Nb3Co2Rh [Cm] / optPBE-vdW / volume 15 Å³ per atom
Hf2W2N3 [Imm2] / r2SCAN / volume 12 Å³ per atom
Co4NiVS8 [R3m], +3% biaxial strain in the (0001) plane / r2SCAN / volume 16 Å³ per atom
MgTaOs2 [P4/mmm] / vdW-DF / volume 16 Å³ per atom